{"formula": "hexagonal lanthanum sesquioxide", "case": "Si_La–F_O, charge +1, spin 1/2, on the O site with 6 La at a mean 2.73 Å, about C1 symmetry, nucleus: La with 7 O at 2.40 to 2.86 Å, 3.8 Å from the atom with the most spin", "xc": "PBEsol on HSE06 geometries", "remark": "this charge is never the stable one; the cell is far too small for this state", "net spin on the atom (in its Voronoi cell) [electrons]": 0.119}
{"formula": "alpha-quartz SiO2", "sg": "P3221", "case": "Al on Si's site next to Zr on Si's site, charge 0, spin 1/2, about C1 symmetry, nucleus: Al with 4 O at 1.69 to 1.80 Å, part of the defect, 1.8 Å from the atom with the most spin", "xc": "r2SCAN on HSE06 geometries", "remark": "HSE06, which gave the structure, may spread the hole too far; the isotropic part lacks core polarization", "isotropic ²⁷Al hyperfine coupling a [MHz]": -27.5, "axial ²⁷Al hyperfine coupling b (A∥ = a + 2b) [MHz]": 0.57}
{"formula": "a-GeS2", "case": "reaction Ge-S + H2 → Ge-H + H-S of one molecule with one Ge-S bond, at one 2.26 Å bond picked as typical, with the attacked Ge bonded to 4 S, and the leaving S to 2 Ge at an angle of 83° to the bond, at the transition state", "xc": "r2SCAN+rVV10", "remark": "a learned potential made the glass", "Bader charge of the attacked Ge [e]": 1.40, "Bader charge of the leaving S [e]": -0.77, "Bader charge of the molecule's attacking H [e]": -0.16, "Bader charge of the transferred H [e]": 0.12}
{"formula": "amorphous Ga2O3", "case": "Ga atom (bonded to 5 O at 1.89 to 2.06 Å), defect-free, quenched sample 7", "xc": "HSE06 on r2SCAN geometries", "remark": "such values missed their lab check; a learned potential made the glass", "quadrupole coupling C_Q of ⁷¹Ga [MHz]": 16.6}
{"formula": "the reaction Zn(C2H5)2* → Zn(C2H5)* + C2H5* on W(110)", "xc": "harmonic transition-state theory on rev-vdW-DF2", "remark": "this method missed its lab check on barriers; it probably has a faster way to split", "log10 of the forward rate constant in s⁻¹ (200 °C)": 12.4, "log10 of the forward rate constant in s⁻¹ (300 °C)": 12.4, "log10 of the forward rate constant in s⁻¹ (400 °C)": 12.5, "log10 of the backward rate constant in s⁻¹ (300 °C, per site at unit coverages)": 4.9, "log10 of the reaction probability per collision from the gas (300 °C)": 0.0}
{"formula": "dissociation of H from adsorbed AlH2(N(CH3)2), leaving AlH(N(CH3)2)* with H* also adsorbed, on the Al-terminated (100) facet of NiAl", "xc": "harmonic transition-state theory on optB88-vdW//rev-vdW-DF2", "remark": "the same calculation in rev-vdW-DF2 missed its lab check on barriers", "log10 of the forward rate constant in s⁻¹ (200 °C)": 9.6, "log10 of the forward rate constant in s⁻¹ (300 °C)": 10.3, "log10 of the forward rate constant in s⁻¹ (400 °C)": 10.8, "log10 of the backward rate constant in s⁻¹ (300 °C, per site at unit coverages)": 10.0, "log10 of the reaction probability per collision from the gas (300 °C)": 0.0}
{"formula": "amorphous indium gallium oxide with an atomic In:Ga ratio of 2:1", "case": "O atom (bonded to 1 In and 2 Ga at 1.83 to 2.15 Å), defect-free, quenched sample 5", "xc": "HSE06 on r2SCAN geometries", "remark": "such values missed their lab check; a learned potential made the glass; the sign means little, as η is near 1", "quadrupole coupling C_Q of ¹⁷O [MHz]": -4.31}
{"formula": "cubic ordered Ga0.875Al0.125As", "sg": "F-43m", "case": "Au_Al, an ordered alloy", "xc": "HSE", "remark": "spin-orbit coupling matters here, and is left out; may be too deep; less sure for a partly filled d or f shell", "transition level above valence band (0/-1) [eV]": 0.45, "transition level below conduction band (0/-1) [eV]": 1.03, "transition level above valence band (-1/-2) [eV]": 0.88, "transition level below conduction band (-1/-2) [eV]": 0.60}
{"formula": "hexagonal Ta2AlC", "sg": "P6_3/mmc", "case": "vacancy-assisted Ca migration, starting from Ca on Al's site and a vacancy of Al, whose lowest pair has Ca moved to Ta's site", "xc": "PBEsol on r2SCAN geometries", "remark": "the same calculation in r2SCAN missed its lab check; an upper bound; diffusion in real samples may be far faster", "activation energy of diffusion with equilibrium vacancies (against bulk Al) [eV]": 3.82}
{"formula": "reaction MoH2Cp2* → MoHCp2* + H* on Si-terminated tetragonal MoSi2(112) precovered with 4.8 CH3 per nm²", "case": "1.65 nm² cell", "xc": "RPBE//rev-vdW-DF2", "remark": "the surface itself rearranges; the layer rearranges into a higher form than its reference, and a lower one may exist; the clean surface was searched harder than the layer; it binds differently on the clean surface", "energy of the transition state less that on the clean surface, both relative to the gas [eV]": 2.44}
{"formula": "CH3OH(ads) → CH2OH(ads) + H(ads) on Ru(0001) at a F precoverage of 11.8 nm⁻²", "case": "1.02 nm² cell", "xc": "optB88-vdW//rev-vdW-DF2", "remark": "not checked against measurements; the layer rearranges into a higher form than its reference, and a lower one may exist", "reaction energy (each species adsorbed separately) [eV]": 1.47}
{"formula": "zinc-blende Si0.5Ge0.5", "sg": "F-43m", "case": "Cu_i, an ordered alloy, net spin 0 μB at charge +1 and 1 μB at charge 0", "xc": "r²SCAN", "remark": "such barriers missed their lab check, and real ones can be far lower", "classical capture barrier from the configuration-coordinate curves (electron capture at charge +1) [eV]": 1.86, "Marcus capture barrier (electron capture at charge +1) [eV]": 0.58, "classical capture barrier from the configuration-coordinate curves (hole capture at charge 0) [eV]": 2.35}
{"formula": "monoclinic zirconium(IV) oxide", "case": "N_O–Ge_Zr, charge 0, spin 1/2, on the O site with 3 Zr at a mean 2.09 Å, about C1 symmetry, nucleus: Zr with 6 O at 2.03 to 2.27 Å and 1 N at 2.28 Å, 2.28 Å from the atom with the most spin", "xc": "DD-PBE0 on HSE06 geometries", "remark": "this charge is never the stable one", "quadrupole coupling eQVzz/h of ⁹¹Zr [MHz]": 26.5, "net spin on the atom (in its Voronoi cell) [electrons]": -0.004}
{"formula": "bare Ge(100), with buckled dimers (p(2×2))", "case": "C atom (bonded to 3 H and C; 3.1 Å above the adsorbate-free surface's top heavy atom) of intact adsorbed AlEt3, coverage 0.78 per nm²", "xc": "PBEsol ΔSCF on r2SCAN+rVV10 geometries", "remark": "not checked against measurements; at best metastable, as a reacted form is lower", "core-level C 1s binding-energy shift (relative to C bonded to 3 H and C in gaseous AlEt3) [eV]": -1.52}
{"formula": "atomic Cl adsorbed on hydroxylated wurtzite ZnO(0001), with 5.6 bridging OH per nm²", "case": "coverage 0.92 per nm²", "xc": "r2SCAN+rVV10", "remark": "the program warned about an electronic state; a self-trapped state could be lower; the gap nearly closes, so it's sensitive to the cell and method; the slab has an unscreened polarization field; a bond of the surface opens", "nonlocal dispersion term of the adsorption energy [eV]": -0.14, "zero-point energy change on adsorption [eV]": 0.02}
{"formula": "bilayer of HfSSe (S-Hf-Se from the bottom) in AbC BaC stacking", "case": "sites lettered from the bottom, anions in capitals", "xc": "DFT-LDA", "remark": "not checked against measurements", "valence band maximum relative to the vacuum above [eV]": -5.822, "conduction band minimum relative to the vacuum above [eV]": -5.431}
{"formula": "the aqueous oxidation of the Si-Si bond of SiH(SiH3)2-SiH3 (a cluster model of silicon) by HO2⁻", "case": "6 further explicit waters, etchant at 1 mol/L, multistep oxidation", "xc": "ωB97M-V/SMD//B3LYP-D4", "remark": "this method missed its lab check", "Gibbs energy of the reactant complex relative to the separated reactants (25 °C) [kJ/mol]": 30.0, "Gibbs energy of the first transition state relative to the separated reactants (Si-O forms, 25 °C) [kJ/mol]": 36.3, "Gibbs energy of the intermediate relative to the separated reactants (with the bond whole, 25 °C) [kJ/mol]": 23.4, "Gibbs energy of the second transition state relative to the separated reactants (2 Si-O bonds form, Si-Si breaks and O-O breaks, 25 °C) [kJ/mol]": 60.9, "Gibbs energy of the product complex relative to the separated reactants (25 °C) [kJ/mol]": -478.7}
{"formula": "orthorhombic hafnium(IV) oxide", "sg": "Pca2_1", "case": "H_i–Ti_Hf, charge +2, spin 1/2, about C1 symmetry, nucleus: Ti with 7 O at 1.89 to 2.43 Å and 1 H at 2.33 Å, part of the defect, 2.07 Å from the atom with the most spin", "xc": "HSE", "remark": "not checked against measurements; the electron may be partly the host's own", "quadrupole coupling eQVzz/h of ⁴⁷Ti [MHz]": 39.4, "field-gradient asymmetry η": 0.28}
{"formula": "amorphous indium zinc oxide with an atomic In:Zn ratio of 1:1", "case": "O atom (bonded to 2 In and 2 Zn; 2.72 Å from the defect) at an O vacancy (charge +2; the missing O was bonded to 4 In; nearest metals In at 2.3 Å, In at 2.5 Å, In at 2.7 Å, In at 2.8 Å and Zn at 3.1 Å)", "xc": "HSE06 on r2SCAN geometries", "remark": "such values missed their lab check; a learned potential made the glass; includes a lasting rearrangement of the glass", "quadrupole coupling C_Q of ¹⁷O [MHz]": 1.65}
{"formula": "β-Si3N4(0001) with surface densities of 6.0 nm⁻² for NH2 and 6.0 nm⁻² for NH", "case": "band of the rock of NH2 bonded to Si (5 modes per cell) at the reacting site before the step Mo(CO)6 → Mo(CO)5* + CO, 1.5 nm² cell", "xc": "rev-vdW-DF2", "remark": "such values missed their lab check in r2SCAN+rVV10", "harmonic wavenumber (intensity-weighted mean) [cm-1]": 867}
{"formula": "reaction [VO(H2O)5]²⁺ + SO4²⁻ ⇌ [VO(SO4)(H2O)4] + H2O in aqueous solution", "case": "ligand, in any protonation state: sulfate", "xc": "PBE0-D3(BJ)/SMD//B3LYP-D4 with 12 explicit outer waters", "remark": "the same calculation in ωB97M-V/SMD missed its lab check; the method's mean absolute error on like measurements is 3.3 log units; a structure keeps a stray imaginary mode", "log10 of the binding constant at 25 °C": 4.3}
{"formula": "zinc-blende cadmium(II) telluride", "sg": "F-43m", "case": "Os_Cd, net spin 2 μB at charge 0 and 3 μB at charge -1", "xc": "r²SCAN", "remark": "the spin is unsure; such energies were too low in their lab check", "vertical photoionization energy (electron release from charge -1) [eV]": 0.22, "vertical emission energy if radiative (hole capture at charge -1) [eV]": 0.95}
{"formula": "amorphous phase of In-Ga-Zn-O with 1:3:2 cation stoichiometry", "case": "hydroxyl's O at interstitial H (charge +1)", "xc": "HSE06 ΔSCF on r2SCAN geometries", "remark": "a learned potential made the glass; without the cell's charged background, about 0.2 eV higher per unit of positive charge; some sites include a lasting rearrangement of the glass", "core-level O 1s binding-energy shift (relative to its element's mean in the defect-free film, mean over the 6 sites where it's bonded to 1 In and 1 Ga) [eV]": 1.42, "core-level O 1s binding-energy shift (relative to its element's mean in the defect-free film, mean over the 4 sites where it's bonded to 1 In, 1 Ga and 1 Zn) [eV]": 1.62, "core-level O 1s binding-energy shift (relative to its element's mean in the defect-free film, mean over the 3 sites where it's bonded to 1 In and 1 Zn) [eV]": 0.86, "core-level O 1s binding-energy shift (relative to its element's mean in the defect-free film, mean over the 5 sites where it's bonded to 1 In and 2 Zn) [eV]": 1.40}
{"formula": "amorphous indium gallium oxide with an atomic In:Ga ratio of 1:5", "case": "O atom (of a hydroxyl; neighbours Ga at 1.90 Å (which has 4 O), In at 2.27 Å (6 O), In at 2.35 Å (6 O); H at 0.972 Å; 0.97 Å from the defect) at interstitial H (charge +1; as a hydroxyl; nearest metals Ga at 2.3 Å, In at 2.6 Å, Ga at 2.7 Å, In at 2.9 Å and In at 2.9 Å)", "xc": "r2SCAN with half a core hole", "remark": "such values missed their lab check; a learned potential made the glass", "shift of the onset of the O K-edge absorption (relative to the same atom without the defect) [eV]": 2.38, "shift of the centroid of the O K-edge absorption (relative to the same atom without the defect) [eV]": 1.47}
{"formula": "silylation channel of the gas-phase RuF5 + SiHCl3 reaction leading to Ru(SiCl3)F4 + HF", "xc": "transition-state theory with Eckart tunneling on ωB97M-V//ωB97X-D3(BJ)", "remark": "not checked against measurements; a far lower saddle may exist", "log10 of the reaction probability per collision (100 °C, high-pressure limit)": -15.0, "log10 of the reaction probability per collision (200 °C, high-pressure limit)": -13.1, "log10 of the reaction probability per collision (300 °C, high-pressure limit)": -11.8, "log10 of the reaction probability per collision (400 °C, high-pressure limit)": -10.8}
{"formula": "oxygen vacancy near the interface of germanium (001) with SiO2", "case": "0.4 Å into the Ge from interface 2, at a site bonded to 2 Ge", "xc": "HSE", "remark": "one site in one model; one charge is only metastable; this method missed its lab check; includes rebonding", "vertical level above valence band of Ge (charge -1 to 0) [eV]": -0.08, "relaxation energy after the vertical transition (charge -1 to 0) [eV]": 1.91, "mass-weighted displacement ΔQ between the charge states (0/-1) [amu^½ Å]": 12.7}
{"formula": "Si–N bond-breaking reaction of Si(NH2)F2-NHSiH3 (a cluster representing silicon nitride) with HF and HCl in water", "case": "3 further explicit waters, etchant at 1 mol/L, its parts already together, associative path", "xc": "r2SCAN-D4/SMD//B3LYP-D4", "remark": "this method missed its lab check", "Gibbs energy of the reactant complex relative to the separated reactants (25 °C) [kJ/mol]": 6.5, "Gibbs energy of the first transition state relative to the separated reactants (Si-F forms, 25 °C) [kJ/mol]": 10.6, "Gibbs energy of the first intermediate relative to the separated reactants (adduct, 25 °C) [kJ/mol]": -45.9, "Gibbs energy of the second transition state relative to the separated reactants (2 H transfers, 25 °C) [kJ/mol]": -39.5, "Gibbs energy of the second intermediate relative to the separated reactants (adduct, 25 °C) [kJ/mol]": -42.7, "Gibbs energy of the third intermediate relative to the separated reactants (adduct, 25 °C) [kJ/mol]": -110.2}
{"formula": "the reaction N2H4* → 2 NH2* on Mo(110) precovered with 2.3 (EtCp) per nm²", "case": "1.75 nm² cell", "xc": "RPBE//rev-vdW-DF2", "remark": "any barrier to entering the layer is left out", "energy of the transition state relative to the gas-phase reactant [eV]": 0.73}
{"formula": "amorphous Y2Si2O7 with one added Ni atom", "case": "charge 0, mean over cells' lowest sites", "xc": "PBEsol on r2SCAN geometries", "remark": "not checked against measurements; a learned potential made the glass; the glass settled further in some cells", "solution energy (against bulk Ni) [eV]": 1.95, "solution energy (against a free Ni atom) [eV]": -3.51}
{"formula": "O vacancy near the interface of SiO2 on Si0.75Ge0.25(001) strained to Si", "case": "0.9 Å into the Si0.75Ge0.25 from interface 1, total charge 0, reaction: among the atoms of Si-Si + NH3, a step that breaks N-H and forms Si-H", "xc": "r2SCAN+rVV10 + transition-state theory with a kT/h prefactor", "remark": "one path at one site in one model; a more direct path may be much lower; not checked against measurements", "log10 of the zero-point-corrected forward rate per second (at 125 °C)": 9.4, "log10 of the zero-point-corrected forward rate per second (at 400 °C)": 11.1, "log10 of the zero-point-corrected reverse rate per second (at 125 °C)": 3.0, "log10 of the zero-point-corrected reverse rate per second (at 400 °C)": 7.3}
{"formula": "amorphous phase of In-Ga-Zn-O with 10:1:1 cation stoichiometry", "case": "In atom (with a share of the trapped electrons; neighbours O at 2.09, 2.10, 2.10 and 2.32 Å; nearest metal In at 3.02 Å; 2.13 Å from the defect) at an O vacancy holding one H (charge -1; as H on metal; the missing O was bonded to 2 In and 1 Ga; nearest metals In at 1.6 Å, In at 2.1 Å, Ga at 2.4 Å, Zn at 3.6 Å and In at 3.9 Å)", "xc": "r²SCAN", "remark": "not checked against measurements; a learned potential made the glass; it may ionize in a larger cell; metals trap two of the electrons, and in HSE06 such forms are almost never as stable as charge +1; without the cell's charged background, about 0.2 eV higher per unit of positive charge; with the core hole its sign may differ", "initial-state In 1s binding-energy shift (relative to its element's mean in the defect-free film) [eV]": 0.20, "initial-state In 1s binding-energy shift (relative to the same atom without the defect) [eV]": 0.12}
{"formula": "amorphous indium zinc oxide with an atomic In:Zn ratio of 1:5", "case": "Zn atom (bonded to 4 O; to 5 O without the defect; 3.88 Å from the defect) at interstitial H (charge -1; as a hydroxyl; nearest metals Zn at 2.3 Å, Zn at 2.3 Å, Zn at 2.6 Å, In at 2.6 Å and In at 2.6 Å)", "xc": "HSE06 on r2SCAN geometries", "remark": "such values missed their lab check; a learned potential made the glass; metals trap two of the electrons, and in HSE06 such forms are almost never as stable as charge +1", "quadrupole coupling C_Q of ⁶⁷Zn [MHz]": -21.8}